Simulation summary

A neutral Ge monovacancy (next to 4 Si) in Ge3Si2C (I-4m2) (cell size N_atoms = 54) was studied in HSE06, where its N(E) within ~0.4 eV of E_F equals 0.065 states/eV per atom.
Within HSE06, Zr substituting for Ti (site 2 of 5) in Ti5HfN4O6 (Cm) (substitution level 1/15) is found to have a ΔE_sub of -0.44 eV.
BiSrLi(100) (Pnma) (4.0 Å slab) was studied in r2SCAN+D4, where its ionization potential equals 2.74 eV.
The (010) surface of MgCoGa2 (P21/c) (3.6 Å film) was studied in r2SCAN (remark: doubtful: the average over energy may be far from the value at the Fermi level itself, and can even change the other way), where its N(E) within ~0.2 eV of E_F equals 0.487 states/eV per atom.
Within HSE06, diyttrium carbide electride (remark: doubtful: it includes the strain energy of another functional's geometry) is found to have a formation enthalpy of -0.42 eV/atom.
Within PBEsol, Cu2Cr3AsS8 (R-3m) is found to have a N(E) within ~0.4 eV of E_F of 0.400 states/eV per atom, an electron spin polarization in an energy window around E_F of 63.06 % and a largest on-site spin moment of 2.434 μB.
In substituting for Ge (site 1 of 5) in Sn2Ge6Se7Te (Cm) (substitution level 1/12) was studied in mBJ, where its calculated largest E_g near the Fermi energy equals 0.601 eV and its calculated energy gap between occupied and unoccupied states equals 0.000 eV.
Within HSE06, the (110) surface of CoAsO4 (Imma) (6.0 Å film) is found to have an ionization potential of 7.80 eV.
Within PBE0, calcium fluoride (P4_2/mnm) is found to have a calculated band gap E_g of 9.70 eV. Experimentally, CaF2 (fluorite, Fm-3m) has a band gap of 12.0 eV.
MoW2Nb3 (P4mm) was studied in PET-OMAD-S (machine-learned potential), where its Hill shear modulus equals 69.60 GPa, its E_VRH equals 187.8 GPa, its C11 equals 327.0 GPa, its C12 equals 154.0 GPa, its C13 equals 148.0 GPa and its C33 equals 314.1 GPa.
Si substituting for Al (next to 8 Al and 4 Rh) in Al5Rh2 (P6_3/mmc) (substitution level 1/20) was studied in PBEsol, where its N(E) within ~0.4 eV of E_F equals 0.225 states/eV per atom.
Al8In(001) (I4/mmm) (6.0 Å slab) was studied in TASK (remark: doubtful), where its N(E) within ~0.2 eV of E_F equals 0.406 states/eV per atom.